Simulation summary

Measurements on MoC (phase not stated) find a density of 8.5 g/cm³ (pycnometry). Within r²SCAN, MoC (P213) is found to have a ρ of 8.63 g/cm3, a decomposition energy (negative if stable) of 860 meV atom⁻¹, a cohesive energy Ec of 5.92 eV atom⁻¹ and an electronic density of states at the Fermi level N(EF) of 0.48 per eV per atom.
Within r²SCAN+rVV10, NaAcTe2 (R-3m) is found to have a ρ of 5.78 g/cm3 and a cohesive energy Ec of 4.15 eV atom⁻¹.
Within r²SCAN, MgCrO4 (P-1) is found to have a ρ of 3.23 g/cm3 and a cohesive energy Ec of 5.02 eV atom⁻¹.
Within r²SCAN, matlockite-type DyOCl is found to have a ρ of 7.08 g/cm3 and a decomposition energy (negative if stable) of 12 meV atom⁻¹.
Na7O2(PO4) (Cc) was studied in PBEsol, where its ρ equals 2.44 g/cm3.
CuVO3 (C2/c) was studied in r²SCAN+U, where its ρ equals 4.51 g/cm3 and its decomposition energy (negative if stable) equals 53 meV atom⁻¹.
Within r²SCAN+rVV10, Na6Ag4Mg5Si5O20 (Pc) is found to have a ρ of 3.79 g/cm3.
Experiment gives MoGe2 (β, MoSi2 type, I4/mmm) a density of 8.91 g/cm³ (calculated from X-ray cell). MoGe2 (P6222) was studied in r²SCAN, where its ρ equals 8.88 g/cm3, its cohesive energy Ec equals 4.54 eV atom⁻¹ and its electronic density of states at the Fermi level N(EF) equals 0.165 per eV per atom.